Computed values

| formula | symmetry | case | method | remark | surface energy [J/m²] |
|---|---|---|---|---|---|
| LaLu(BO3)2 | P21/m | (210) surface | r2SCAN meta-GGA | - | 0.7 |
| Ba2Ag2O5 | Pbam | (101) surface | r2SCAN meta-GGA | - | 0.9 |
| LaZn3As3 | P-3m1, trigonal | (0001)-oriented surface | r2SCAN meta-GGA | - | 0.2 |
| LiAgCdSiS4 | I-4, tetragonal | (1 0 1)-oriented surface | r2SCAN+rVV10 | - | 0.6 |
| Hf11N15 | C2/m, monoclinic | (2 0 -1)-oriented surface | r2SCAN meta-GGA | - | 1.5 |
| Zn4SnP2S3 | I-4m2, tetragonal | (1 1 8)-oriented surface | r2SCAN meta-GGA | - | 0.7 |
| wurtzite InSb | - | (10-13)-oriented surface | r2SCAN+rVV10 | - | 0.6 |
| CuCd26Se26I | F-43m | (110) surface | r2SCAN meta-GGA | - | 0.4 |
| NbOsBe2 | Fm-3m, cubic | (1 0 0)-oriented surface | r2SCAN meta-GGA | perhaps lowered by a distortion | 2.3 |
| Sc5AsS6 | P1, triclinic | (-1 1 2)-oriented surface | r2SCAN meta-GGA | - | 0.6 |
| Fe7Co2 | P-3m1, trigonal | (12-33)-oriented surface | r2SCAN meta-GGA | - | 2.8 |
| NaAg2Mg2Ga3S8 | P2, monoclinic | (0 2 1)-oriented surface | r2SCAN meta-GGA | - | 0.5 |
| Ge2Ta9S6 | P-62m | (11-20) surface | r2SCAN meta-GGA | - | 0.9 |
| Nb5Si3 | I4/mcm, tetragonal | (1 0 3)-oriented surface | r2SCAN meta-GGA | - | 2.7 |
| Hf3Pt | Pm-3n, cubic | (3 1 0)-oriented surface | r2SCAN meta-GGA | - | 2.0 |
| BaMgH3Br | Pnma, orthorhombic | (2 1 0)-oriented surface | r2SCAN meta-GGA | - | 0.3 |
| Na2Mo3Se4 | P-1 | (111) surface | r2SCAN meta-GGA | - | 0.4 |
| Tl6HgTcP8O16F16 | C2/m | (11-1) surface | r2SCAN+rVV10 | perhaps lowered by a distortion | 0.2 |
| HfZnGaAl | Pmmm, orthorhombic | (0 1 0)-oriented surface | r2SCAN meta-GGA | - | 1.6 |
| Ca2Al2O5 | Pbam, orthorhombic | (0 1 0)-oriented surface | r2SCAN meta-GGA | - | 0.9 |
| Mn2CrSbO6 | R32, rhombohedral | (01-12)-oriented surface | r2SCAN+U | - | 1.0 |
| Zr8Si2C7 | P-3m1, trigonal | (01-16)-oriented surface | r2SCAN meta-GGA | - | 1.6 |
| Ni3Ga2GeSi3 | Cmce, orthorhombic | (7 1 0)-oriented surface, no spin | r2SCAN meta-GGA | perhaps lowered by a distortion | 1.2 |
| Ba2Pt3Ge3 | P63/mcm, hexagonal | (0001)-oriented surface | r2SCAN+rVV10 | - | 0.7 |
| Ge2Si5H2 | Aem2, orthorhombic | (1 0 0)-oriented surface | r2SCAN+D4 | - | 1.5 |
| Sr8O7 | Fm-3m | (211) surface | r2SCAN meta-GGA | - | 1.0 |
| K2In2GeSe6 | Cc | (010) surface | r2SCAN+rVV10 | perhaps lowered by a distortion | 0.3 |
| Ba3HfO5 | I4/mcm | (112) surface | r2SCAN meta-GGA | - | 0.7 |
| Sb2TeSe3 | P1, triclinic | (1 0 2)-oriented surface | r2SCAN+rVV10 | - | 0.2 |
| LaC9 | R-3m | (001) surface | r2SCAN+D4 | - | 0.2 |
| LaYCu4 | C2/m, monoclinic | (0 0 1)-oriented surface | r2SCAN meta-GGA | - | 1.0 |
| LiBiO2(OH)2 | C2/c, monoclinic | (3 1 0)-oriented surface | r2SCAN+D4 | - | 0.5 |